DFT results

Task: estimate the r²SCAN result for Ge$_{4}$Np$_{2}$Tc$_{3}$ (P2$_{1}$/c).
Answer: average net Bader charge per Np atom 1.34 e, average net Bader charge per Tc atom -0.26 e and average net Bader charge per Ge atom -0.48 e

Task: estimate the r2SCAN+rVV10 shifted to the HSE06 gap result for Pb$_{2}$Se$_{4}$Si (P2$_{1}$/c).
Answer: theoretical offset of the absorption onset above the band gap 0.30 eV, direct optical absorption onset E$_{onset}$ at 10 μm⁻¹ 2.88 eV, absorption coefficient at 589 nm from direct transitions 0.00 per μm and ideal solar cell efficiency for a 0.5 μm thick absorber with direct absorption only 11.8 %